Calculated properties

| compound | space group | system | theory | lattice thermal conductivity [W m-1 K-1] | isotope-pure lattice thermal conductivity (LTC) [W m-1 K-1] | polycrystalline lattice thermal conductivity (100 nm grain size) [W m-1 K-1] | phononic thermal diffusivity [mm²/s] | CV [MJ/(m³ K)] | anharmonic phonon line width in % of frequency (heat-capacity-weighted average) |
|---|---|---|---|---|---|---|---|---|---|
| triclinic Zn2Fe(PO4)2 | No. 2 | for T = 300 K | r2SCAN+U | 2.3 | 2.3 | 1.9 | 1.0 | 2.34 | 5.1 |